## gaseous PdCp, name: (cyclopentadienyl)palladium
G0W0@ωB97X-D3(BJ)//ωB97X-D3(BJ) results
remark: not checked against measurements; a structure keeps a stray imaginary mode
binding energy of occupied level 19 (counted from the highest, with levels of like energy grouped): 26.6 eV